DFT results

With r2SCAN+rVV10, we obtain for In5KSe8 [C2/m] a magnetization M of 0.0 Bohr magnetons per atom.
Calculations on Se4Y2Zn spinel with r2SCAN+rVV10 yield a magnetization M of 0.0 Bohr magnetons per atom.
Calculations on CuS4Zr2 [Fd-3m] with DFT (r2SCAN) yield a magnetization M of 0.0 Bohr magnetons per atom.
Calculations on FeKP [P4/nmm] with r2SCAN+rVV10 yield a magnetization M of 0.0 Bohr magnetons per atom.
With r2SCAN+rVV10, we obtain for AuIn16Ge16Te47 [Cm] (remark: the magnetic order is undecided) a magnetization M of 0.0 Bohr magnetons per atom.
Calculations on rock salt-derived Mg2N3Nb [C2/m] with DFT (PBEsol) yield a magnetization M of 0.0 Bohr magnetons per atom.
Calculations on V3MoO6 [R3] with r2SCANh yield a magnetization M of 0.0 Bohr magnetons per atom.
With r2SCAN+rVV10, we obtain for AsIZn2 [I-42d] a magnetization M of 0.0 Bohr magnetons per atom.
With DFT (r2SCAN), we obtain for Ba2NiSn6 [P-3m1] a magnetization M of 0.0 Bohr magnetons per atom.
With r2SCAN+rVV10, we obtain for SnTe [Pnma] a magnetization M of 0.0 Bohr magnetons per atom.
Calculations on CdCu2S2Se2Si [C2] with DFT (r2SCAN) yield a magnetization M of 0.0 Bohr magnetons per atom.
With DFT (r2SCAN), we obtain for Bi14WO24 [P1] a magnetization M of 0.0 Bohr magnetons per atom.
Calculations on F6HfK2 [C2/c] with DFT (r2SCAN) yield a magnetization M of 0.0 Bohr magnetons per atom.
Calculations on LaNaSe2 [R-3m] with DFT (r2SCAN) yield a magnetization M of 0.0 Bohr magnetons per atom.
With r2SCAN+rVV10, we obtain for C5H4O2N4 [P-1] a magnetization M of 0.0 Bohr magnetons per atom.
Calculations on Ba2CaO6W [Fm-3m] with DFT (r2SCAN) yield a magnetization M of 0.0 Bohr magnetons per atom.